DFT-PBEsol gives a neutral Te vacancy in TaSTe in I-4m2 (24-atom cell, from the pure elements) a formation energy of 1.44 eV.
DFT-r2SCAN predicts that Si_Al in cubic AlRu2Mo in Fm-3m, No. 225 (sublattice concentration 1/8) has a lattice parameter a of 6.079 Å, an average distance from the dopant site to its 8 nearest neighbors of 2.557 Å and a change in cell volume per atom of -0.227 %.
revPBE gives the (101) tetragonal ZrOS surface in P4/nmm, No. 129 (film thickness 9.3 Å) an ionization energy of 5.09 eV.
DFT-PBE gives the (010) monoclinic ZrHfO4 surface in Pc, No. 7 (film thickness 15.7 Å) an ionization energy of 7.26 eV.
DFT-PBE predicts that a neutral Zn interstitial in Zn2InAl3O8 in Cm (28-atom cell) has a maximum host-atom displacement of 0.354 Å.
PBE+D3(BJ) predicts that an isolated sheet of rhombohedral CrSiTe3 in R-3, No. 148 (number of layers: 2) has an electron affinity of 4.49 eV.
SevenNet-l3i5 (machine-learned potential) gives the (110) sphalerite-type CdSe surface (film thickness 4.4 Å) a γ_surf of 0.22 J m⁻².
DFT-PBE gives tetragonal RuO2 in P42/mnm, No. 136 a product of resistivity and electron mean free path along the c direction of 11.55 10⁻¹⁶ Ω m².
DFT-PBEsol predicts that the (010) surface of Y3AlO6 in Cm (5.2 Å film) has a γ_surf of 1.00 J m⁻².
DFT-PBEsol predicts that Ta_Hf in cubic CoHfSi in F-43m, No. 216 (sublattice concentration 1/8) (remark: doubtful) has a mean density of states in a window of roughly ±0.4 eV centred on EF of 1.013 states/eV per atom, a spin polarisation of the electronic states near the Fermi level of -17.28 % and a total spin magnetic moment of the cell of 4.522 μB.
DFT-r2SCAN gives hexagonal Al5Mo in P6322, No. 182 a calculated bandgap energy of 0.00 eV.
PBE+D3(BJ) gives a neutral Al-on-In antisite (site 1 of 2) in In2GaAlN4 in I-4 (32-atom cell) a calculated largest eigenvalue gap in the neighborhood of the Fermi level of 1.096 eV and a calculated highest occupied to lowest unoccupied eigenvalue gap of 1.096 eV.
DFT-PBE gives a neutral Ge vacancy (site 7 of 7) in Ge7C in P3m1 (32-atom cell) (remark: doubtful) a mean density of states in a window of roughly ±0.4 eV centred on EF of 0.224 states/eV per atom.
SevenNet-l3i5 (machine-learned potential) predicts that the (110) cubic AlCuCo surface in F-43m, No. 216 (film thickness 3.9 Å) has a γ_surf of 1.24 J m⁻².
DFT-PBE predicts that neutral Pb_I (8-fold site) in tetragonal PbLi4Se2I2 in P4/mmm, No. 123 (36-site supercell) has a mean radial displacement of the defect's first coordination shell (positive outward) of 0.055 Å and a maximum host-atom displacement of 0.057 Å.
DFT-PBEsol predicts that the (110) cubic NiPtSi surface in F-43m, No. 216 (film thickness 3.9 Å) has a γ_surf of 1.82 J m⁻².